Calculated properties

At the the study of adsorption in HSE06 (starting from r2SCAN's structures) level, the (010) surface of AgBi2CuCl8 (P2/c) (slab: large) shows a HSE06 adsorption energy of CO of -0.26 eV.